compound & symmetry & method & remark & result \\
\hline
tetragonal HfGeO$_4$ & I$\bar{4}$m2 & mBEEF & - & ΔE$_f$ -2.76 eV/atom \\
trigonal Sr$_2$CdP$_2$ & P3m1 & DFT-r2SCAN & - & computed bandgap energy 0.56 eV \\
rhombohedral Cd$_4$MnSeTe$_4$ & R3m & DFT-PBEsol & not the ground state & near-Fermi-level density of states (DOS, window half-width ≈ 0.2 eV) 0.020 states/eV per atom; spin polarisation in the vicinity of the Fermi level 60.94 %; highest spin moment of any atom 4.361 Bohr magnetons \\
cubic Rb$_2$PbZnF$_6$ & Fm$\bar{3}$m & PET-MAD-S 1.6 (machine-learned potential) & without LO-TO splitting & highest phonon wavenumber at q = 0 (without LO–TO splitting) 486 1/cm \\
orthorhombic TaWV$_4$ & Cmmm & AM05 & - & near-Fermi-level density of states (DOS, window half-width ≈ 0.2 eV) 1.366 states/eV per atom \\
hexagonal Hf$_5$In & P$\bar{6}$2m & PET-OMat-S (machine-learned potential) & - & bulk modulus B$_0$ 106 GPa \\
trigonal WRuAl & P3$_1$12 & HISS+SOC & - & average volume per atom 14.3 Å³/atom \\
monoclinic SnMo$_2$S$_5$Se & Cm & rVV10 & without LO-TO splitting & highest phonon wavenumber at q = 0 (without LO–TO splitting) 422 1/cm \\